DFT results

Q: What does r2SCAN give for RbGaO2 (I-42d)?
A: The formation energy per atom is -2.0 eV atom⁻¹.

Q: What does r2SCAN give for tetragonal HfPd2Au (I4/mmm, no. 139)?
A: The formation energy per atom is -0.8 eV atom⁻¹.

Q: What does PBE give for tetragonal Re2B (I4/mcm, no. 140)?
A: The formation energy per atom is -0.2 eV atom⁻¹.

Task: estimate the r²SCAN+rVV10 result for Cs2PdAs2 (Cmcm).
Answer: formation energy per atom -0.7 eV atom⁻¹

Task: estimate the HSE06+D3 result for MnBrCl (P3m1).
Answer: formation energy per atom -1.6 eV atom⁻¹

Q: What does r2SCAN give for rhombohedral BaEuO2 (R-3m, no. 166)?
A: The formation energy per atom is -2.9 eV atom⁻¹.

Q: What does PBEsol give for orthorhombic LiTi2Ru3Si3 (Amm2, no. 38)?
A: The formation energy per atom is -0.7 eV atom⁻¹.

Q: What does PBEsol give for K2H2TeO5 (P-1)?
A: The formation energy per atom is -1.4 eV atom⁻¹.